1. Hf2Si2O5N2 with an amorphous structure, reaction Hf-O + NH3 → Hf-NH2 + H-O of one molecule with one Hf-O bond, at one 2.33 Å bond picked as typical, with the attacked Hf bonded to 5 O and 2 N, and the leaving O to 1 Si and 2 Hf at angles of 87° and 108° to the bond, with the molecule beside it, before it reacts: r²SCAN+rVV10 (remark: a learned potential made the glass; other bonds change too) atoms-in-molecules (AIM) charge on the Hf undergoing attack 2.58 e, q_Bader(leaving O) -1.49 e, atoms-in-molecules (AIM) net charge of the molecule's nitrogen -1.26 e, partial charge (Bader) on the transferred H 0.47 e